Mg₂Pd₉Au (P4/mmm, No. 123)
functional: DFT-r2SCAN
absorption of a small sphere in water (400 to 700 nm): 19 μm²/μm³
absorption of a small sphere in water (700 to 1350 nm): 4.2 μm²/μm³

Fe₂Pd₄Pt₃ (C2/m, No. 12)
functional: DFT-r2SCAN
sizes of spin moments (with spin-orbit coupling, Fe): 3.50 μB
sizes of spin moments (with spin-orbit coupling, Pd): 0.29 μB
sizes of spin moments (with spin-orbit coupling, Pt): 0.34 μB
net spin moment (with spin-orbit coupling): 8.88 μB per formula unit

Sr₃ZnTc₂O₉ (P3̄m1, No. 164)
functional: DFT-HSE06
theoretical least direct gap: 1.40 eV

Ba₃Pd₂Ga₃ (Cmcm, No. 63)
functional: DFT-r2SCAN
volume: 27.8 Å³ per atom

K₂Be₂O₃ (P2₁/c, No. 14)
functional: DFT-r2SCAN
distance to the next valence band: 0.15 eV

AlNbVO6 (P42nm)
functional: r2SCAN+U
electrons per atom (filled shells, Al 3p): 0.6
band centre from the valence band top (filled shells, Al 3p): -4.93 eV
electrons per atom (filled shells, Nb 4d): 2.4
band centre from the valence band top (filled shells, Nb 4d): -4.70 eV
electrons per atom (filled shells, V 3d): 2.9
band centre from the valence band top (filled shells, V 3d): -3.12 eV

LaYBi₂ (R3̄m, No. 166)
functional: r2SCAN+rVV10
electrons per atom (filled shells, La 5d): 2.0
electrons per atom (filled shells, La 4f): 0.2
band centre from the Fermi level (filled shells, La 4f): -1.31 eV
electrons per atom (filled shells, Y 4d): 1.9
electrons per atom (filled shells, Bi 6s): 1.6
band centre from the Fermi level (filled shells, Bi 6s): -10.50 eV

NaAcF₄ (P4/mmm, No. 123)
functional: DFT-r2SCAN
hole mass (in the ab plane): 5.4 m_e
hole mass (along c): 1.9 m_e

Cu₈Au₃ (C2/m, No. 12)
functional: DFT-r2SCAN
electrons per atom (filled shells, Cu 3d): 9.8
band centre from the Fermi level (filled shells, Cu 3d): -2.71 eV
electrons per atom (filled shells, Au 5d): 9.7
band centre from the Fermi level (filled shells, Au 5d): -5.14 eV

K₂FeP₂S₆ (P2₁/c, No. 14)
functional: DFT-r2SCAN
electron effective mass: 29.00 electron masses

MgCu2As2 (I4/mmm)
functional: DFT-r2SCAN
width of hyperbolic range: 0.00 eV
mean interband ε2 from 800 to 2500 nm: 37

V₆SiP (Pm3̄, No. 200)
functional: DFT-r2SCAN
states at the Fermi level per eV per atom of its element (V 3d): 1.34
states at the Fermi level per eV per atom of its element (Si 3p): 0.15
states at the Fermi level per eV per atom of its element (P 3p): 0.082